Calculated properties

Compound & Space group & System & Method & Valence band maximum below the vacuum level [eV] \\
\hline
hexagonal La2O3 & P-3m1 & (0001) surface, 18.1 Å film & PBE & 5.53 \\